Simulation summary

r2SCAN+rVV10 and r2SCAN predicts that HgIn₂Se₄ (I-4, tetragonal) has an elastic constant (C16) of 0.6 GPa.
r2SCAN meta-GGA gives La₃BiO₃ (C2/m, monoclinic) an electronic permittivity of 8.90, an ionic permittivity of 19.8, a refractive index of 2.98, a birefringence of 0.726, a reflectance below the gap of 0.248 and an electronic polarisability of 27.3 Å³ per formula unit.
r2SCAN meta-GGA gives BaLu₂O₄ (Pnma, orthorhombic) a mean linear thermal expansion (1000 K) of 10.4 ppm/K and a mean linear thermal expansion (1300 K) of 10.5 ppm/K.
r2SCAN+rVV10 gives WMoTeSeS₂ (P3m1, trigonal) a mean phonon frequency of 226 cm-1, a Debye temperature of the mean phonon frequency of 434 K, a widest phonon gap of 21 cm-1, a zero point energy of 42.1 meV/atom and an isochoric specific heat at 298 K of 0.243 J/(g K).
HSE06+SOC gives holes in cubic perovskite RbHgF₃ a Seebeck coefficient at 600 K (doping 1e+18 per cm³) of 732 μV/K, a Seebeck coefficient at 600 K (doping 1e+19 per cm³) of 533 μV/K, a Seebeck coefficient at 600 K (doping 1e+20 per cm³) of 335 μV/K and a Seebeck coefficient at 600 K (doping 1e+21 per cm³) of 138 μV/K.
r2SCAN meta-GGA predicts that AuF₄ (Fdd2, orthorhombic) (300 K) has a lattice thermal conductivity within one 100 nm grain (a) of 1.1 W/(m K), a lattice thermal conductivity within one 100 nm grain (b) of 1.3 W/(m K) and a lattice thermal conductivity within one 100 nm grain (c) of 0.77 W/(m K).
HSE06+SOC predicts that holes in YAgSe2 (P212121) has a Seebeck coefficient at 300 K (doping 1e+18 per cm³) of 419 μV/K, a Seebeck coefficient at 300 K (doping 1e+19 per cm³) of 226 μV/K, a Seebeck coefficient at 300 K (doping 1e+20 per cm³) of 76 μV/K and a Seebeck coefficient at 300 K (doping 1e+21 per cm³) of 31 μV/K.
r2SCAN meta-GGA gives CaF2-type NiSi₂ a highest mode slope of 4.3 cm-1/GPa, a highest mode Gruneisen parameter of 2.14, a least Gruneisen parameter of modes from 50 cm-1 of 2.09 and a bulk modulus of 162 GPa.
r2SCAN meta-GGA gives Ca₃Lu₄O₉ (R3, rhombohedral) an energy above hull of 96 meV/atom, a cohesive energy of 6.59 eV/atom and a density of 6.96 g/cm³.
r2SCAN+rVV10 predicts that 1T-TaSe₂ has a rms displacement at 298 K (Ta, c) of 0.088 Å, a rms displacement at 298 K (Ta, perpendicular to c) of 0.077 Å, a rms displacement at 298 K (Se, c) of 0.084 Å and a rms displacement at 298 K (Se, perpendicular to c) of 0.075 Å.
HSE06 hybrid DFT predicts that the F 1s core level of β-AlF₃ has a binding energy from the valence band top of 680.43 eV.
r2SCAN meta-GGA predicts that ordered AlSb₀.₁₂₅As₀.₈₇₅ (F-43m, cubic) has a Frohlich binding (hole) of 13 meV and a Frohlich binding (electron) of 9 meV.
r2SCAN+U predicts that wolframite NiWO₄ has a highest phonon frequency of 904 cm-1, a highest longitudinal phonon frequency at gamma of 898 cm-1, a mean phonon frequency of 394 cm-1, a Debye temperature of the mean phonon frequency of 755 K, a widest phonon gap of 0 cm-1 and a zero point energy of 73.2 meV/atom.
r2SCAN meta-GGA gives Cu₂Al₂Se₃S (C2, monoclinic) a static dielectric constant of 9.
r2SCAN+rVV10 gives ordered CdTe₀.₅Se₀.₅ (P-4m2, tetragonal) a mean linear thermal expansion (100 K) of 1.3 ppm/K, a mean linear thermal expansion (200 K) of 3.4 ppm/K, a mean linear thermal expansion (300 K) of 3.9 ppm/K, a mean linear thermal expansion (400 K) of 4.1 ppm/K, a mean linear thermal expansion (500 K) of 4.2 ppm/K and a mean linear thermal expansion (700 K) of 4.3 ppm/K.
r2SCAN meta-GGA gives Rb₂Li₂GeO₄ (P-1, triclinic) (remark: without LO-TO splitting) a highest zone-center phonon of 766 cm-1.